Calculated properties

CoPdPt (space group Cmcm)
functional: r²SCAN
site moments (Co): 2.25 μB
site moments (Pd): 0.27 μB
site moments (Pt): 0.44 μB